Computed values

formula  space group  expt.  functional  κL along a at room temperature (BTE, r2SCAN) [W m⁻¹ K⁻¹]  b-axis κl at room temperature obtained by solving the BTE with the r²SCAN functional [W m⁻¹ K⁻¹]  c-axis κ_lat at room temperature from first-principles Boltzmann transport (r²SCAN) [W m⁻¹ K⁻¹]  thermal-conductivity-weighted median phonon mean free path at room temperature from r2SCAN BTE calculations [nm]  r2SCAN-BTE orientationally averaged lattice thermal conductivity at room temperature in the isotopically pure limit [W m⁻¹ K⁻¹]  Γ_4ph/Γ_total of heat-carrying phonons at room temperature (r2SCAN, BTE) [%]
NbI₂Br₂  No. 71  -  r2SCAN+rVV10  2.74  0.65  0.49  12.8  1.30  21.1
Sc2SeS2  Immm  -  r²SCAN  12.89  9.84  7.62  37.7  10.28  12.7
ordered Mg₀.₅Cd₀.₅S  No. 115  -  r2SCAN+rVV10  12.38  12.38  8.99  82.6  11.58  15.4
monoclinic Y₂O₃  -  Y2O3 (bixbyite, Ia-3): thermal conductivity 13.6 W/(m K) (303 K, undoped), thermal conductivity 13.6 W/(m K) (298 K)  r²SCAN  4.37  5.38  4.00  29.7  4.60  11.1